Computed values

Within r²SCAN, Sc6Bi4SeS (space group C2) is found to have a DOS near E_F (about ±0.4 eV) of 0.456 states/eV per atom.

Al7PSb6 (space group I-4m2) was studied in GGA-PBEsol, where its ΔE_f equals -0.14 eV/atom.